{"formula": "Sr₂Zn₆Si₃", "sg": "P6̄2m", "xc": "r2SCAN meta-GGA", "absorption of a small sphere in water (400 to 700 nm) [μm²/μm³]": 8.0, "absorption of a small sphere in water (700 to 1350 nm) [μm²/μm³]": 4.4}
{"formula": "Mg₃Rh₂PtZn₃", "sg": "P6̄2m", "xc": "r2SCAN meta-GGA", "volume [Å³ per atom]": 15.2}
{"formula": "Mg2Rh2P", "sg": "P4/mbm", "xc": "r2SCAN meta-GGA", "wavelength (dip in reflectance) [nm]": 460, "reflectance (dip in reflectance) [%]": 43}
{"formula": "AgZnIn2", "sg": "Amm2", "xc": "r2SCAN meta-GGA", "resistivity times mean free path along worst axis [×10⁻¹⁶ Ω m²]": 12.5}
{"formula": "Ba4FeTa10O30", "sg": "Imm2", "xc": "r2SCAN+U", "density [g/cm³]": 7.93}
{"formula": "C14H12ClNO2S", "sg": "P-1", "xc": "r2SCAN+rVV10", "electron density of states mass [m_e]": 3.1, "effective density of conduction states at 300 K [per cm³]": 1.4e+20, "distance to the next conduction band [eV]": 0.22, "hole mass [m_e]": 10, "hole density of states mass [m_e]": 6.5, "effective density of valence states at 300 K [per cm³]": 4.2e+20}
{"formula": "Sc₂Br₃", "sg": "C2/m", "xc": "r2SCAN+rVV10", "electrons per atom (filled shells, Sc 3d)": 1.7, "band centre from the valence band top (filled shells, Sc 3d) [eV]": -2.04, "electrons per atom (filled shells, Br 4p)": 5.4, "band centre from the valence band top (filled shells, Br 4p) [eV]": -4.71}
{"formula": "SrY₄S₆", "sg": "Cmcm", "xc": "r2SCAN meta-GGA", "interband ε2 (0.5 eV)": 5.5, "interband ε2 (0.75 eV)": 3.7, "interband ε2 (1 eV)": 5.0, "interband ε2 (1.25 eV)": 5.2, "interband ε2 (1.5 eV)": 2.7, "interband ε2 (2 eV)": 3.7}
{"formula": "Sr₃Zn₇Ga₄", "sg": "C2/m", "xc": "r2SCAN meta-GGA", "calculated band gap [eV]": 0.00}
{"formula": "LaFe₆Al₆", "sg": "Immm", "xc": "r2SCAN meta-GGA", "site moments (La) [μB]": -0.16}
{"formula": "C28H18N4O8Zn2", "sg": "P-1", "xc": "r2SCAN+rVV10", "energy above hull [meV/atom]": 201, "cohesive energy [eV/atom]": 5.35, "density [g/cm³]": 1.84}
{"formula": "Au₂SbF₈", "sg": "C2/m", "xc": "r2SCAN+rVV10", "elastic constant (C44) [GPa]": 10.5, "elastic constant (C55) [GPa]": 36.1, "elastic constant (C66) [GPa]": -0.1, "elastic constant (C15) [GPa]": 18.9, "elastic constant (C25) [GPa]": -1.0, "elastic constant (C35) [GPa]": 10.6}